Calculated properties

Ag<sub>2</sub>In (space group Immm); r2SCAN meta-GGA; E<sub>f</sub> -0.03 eV atom⁻¹
BaRh<sub>2</sub>Sn (space group R-3m), uniaxially strained by -0.75% along [0001]; r2SCAN meta-GGA; lowest Γ-point phonon frequency excluding acoustic modes (imaginary reported as negative) 56.41 cm^-1
selenium dioxide (space group Ima2); DFT-LDA (remark: doubtful: it includes the strain energy of another functional's geometry); E<sub>f</sub> -0.91 eV atom⁻¹ [measured: SeO2 (P42/mbc): formation enthalpy -230 kJ/mol, or -0.795 eV/atom (298 K)]
AgCuZnSiSe<sub>4</sub> (space group I-4); PET-OMAD-S (machine-learned potential); K<sub>0</sub> 66 GPa
Rb2VBr4I2 (space group C2/m); HSE06 hybrid DFT (remark: doubtful: the cell isn't fully relaxed); E<sub>f</sub> -1.35 eV atom⁻¹
TiAl<sub>7</sub> (space group P2/m); DFT (PBEsol); room-temperature resistivity 13.7 μΩ-cm
MgGa<sub>2</sub>GeN<sub>4</sub> (space group I-42m); DFT-LDA; m<sub>h</sub>* (harmonic average over directions) 0.542 m_0
BaSn<sub>2</sub>S<sub>3</sub> (space group P-3m1); TM; calculated smallest valence-to-conduction band gap at the same k-point 0.555 eV
Mg<sub>3</sub>Cd<sub>2</sub>ZnS<sub>6</sub> (space group P-4m2); SCAN+rVV10 (remark: doubtful: it includes the strain energy of another functional's geometry); E<sub>f</sub> -1.26 eV atom⁻¹
gamma2′-CdAu; vdW-DF3-opt1; density of states within about 0.2 eV of the Fermi energy 0.292 states/eV per atom; Fermi velocity averaged over the Fermi surface 12.44 10⁵ m/s
Ca4ZnO5 (space group I4); MACE-MPA-0+D3(BJ) (machine-learned potential); Hill shear modulus 68.51 GPa; VRH Young's modulus 170.5 GPa; elastic stiffness coefficient c<sub>11</sub> 213.9 GPa; elastic stiffness coefficient c<sub>12</sub> 83.45 GPa; elastic stiffness coefficient c<sub>13</sub> 57.94 GPa; elastic stiffness coefficient c<sub>33</sub> 180.7 GPa
LiCaP (space group P6<sub>3</sub>/mmc); HSE06 hybrid DFT; calculated smallest valence-to-conduction band gap at the same k-point 2.420 eV
MgPd<sub>2</sub>Al (space group Fm-3m); r2SCAN meta-GGA; E<sub>f</sub> -0.85 eV atom⁻¹
TiNb (space group Fd-3m); PET-OMAD-S (machine-learned potential); cell volume per atom 16.9 Å3/atom
CsBi<sub>2</sub>F<sub>7</sub> (space group Cmmm); PET-MAD-S 1.6 (machine-learned potential) (remark: without LO-TO splitting); highest phonon wavenumber at q = 0 (without LO–TO splitting) 448 cm^-1
Ba<sub>2</sub>MgCdPt<sub>4</sub>In<sub>2</sub> (space group C222); HSE06 hybrid DFT; E<sub>f</sub> -0.77 eV atom⁻¹
Ti<sub>3</sub>TaNi<sub>2</sub> (space group Fmm2); DFT (PBEsol); room-temperature resistivity 87.6 μΩ-cm
ordered Sn<sub>0.6</sub>Si<sub>0.4</sub> (space group Imm2), uniaxially strained by -0.5% along [010]; DFT (PBEsol) (remark: without LO-TO splitting); highest phonon wavenumber at q = 0 (without LO–TO splitting) 376 cm^-1
B2 ruthenium monosilicide, uniaxially strained by -2.4% along [111]; DFT (PBEsol); density of states within about 0.2 eV of the Fermi energy 0.102 states/eV per atom; strain energy per atom 5.688 meV atom⁻¹; uniaxial normal stress (compression negative) -6.403 GPa
Zn<sub>2</sub>Cd<sub>3</sub>SSe<sub>4</sub> (space group Imm2); HSE06 hybrid DFT; lattice constant a 4.169 Å; b lattice parameter 20.96 Å; unit cell dimension c 5.915 Å; volumetric mass density 5.244 g cm⁻³; nearest-neighbor distance averaged over all atoms 2.500 Å; shortest center-to-vertex distance in the Zn coordination polyhedron 2.467 Å
AuInSn (space group R-3m); DFT (PBEsol); K<sub>0</sub> 75 GPa
Ba<sub>2</sub>CaSbBr<sub>2</sub>Cl (space group P4/mmm); HSE06 hybrid DFT (remark: without LO-TO splitting); highest phonon wavenumber at q = 0 (without LO–TO splitting) 154 cm^-1
LaScAg<sub>2</sub>F<sub>8</sub> (space group I4/mmm); r2SCAN+D3(BJ)-ATM; E<sub>f</sub> -3.24 eV atom⁻¹
MgCdCu<sub>4</sub>O<sub>6</sub> (space group Pmm2); DFT-LDA; density of states within about 0.4 eV of the Fermi energy 0.341 states/eV per atom
GaAl4N5 (space group I-4); DFT-LDA; calculated smallest valence-to-conduction band gap at the same k-point 3.675 eV
Bi<sub>3</sub>SbS<sub>3</sub>Te<sub>3</sub> (space group Pm), under uniaxial strain of -2.4% in the [010] direction, other dimensions fixed; ωB97X; calculated smallest valence-to-conduction band gap at the same k-point 4.758 eV
NbSnS<sub>4</sub> (space group P2/m); r2SCAN+D3(BJ); cell volume per atom 21.8 Å3/atom
TiSn<sub>3</sub>SSe<sub>7</sub> (space group P3m1); HSE06+D3(BJ); electron effective mass m* 0.58 m_0
K<sub>2</sub>SnTeO<sub>6</sub> (space group R3); r2SCAN+D3(BJ) (remark: doubtful); m<sub>h</sub>* (harmonic average over directions) 6.177 m_0
MgCd<sub>2</sub>SnO<sub>4</sub> (space group R3m), constrained to the MgCd<sub>2</sub>ZnO<sub>4</sub> lattice; DFT (PBEsol); density of states within about 0.2 eV of the Fermi energy 0.164 states/eV per atom
RbBaSb (space group P6<sub>3</sub>/mmc); DFT-LDA; elastic stiffness coefficient c<sub>44</sub> 13.00 GPa; Poisson's ratio (Hill) 0.308; aggregate compressional wave velocity V<sub>P</sub> 2.879 km/s; polycrystalline transverse sound velocity 1.516 km/s; elastic Debye temperature θ<sub>D</sub> 150.2 K
Cs<sub>2</sub>FCl (space group R-3m); r2SCAN meta-GGA (remark: doubtful); m<sub>h</sub>* (harmonic average over directions) 2.917 m_0